DFT results

Q: What does r²SCAN give for BIn2Ir2 (C2/m)?
A: The electronic density of states near the Fermi level (within about 0.4 eV) is 0.306 states/eV per atom.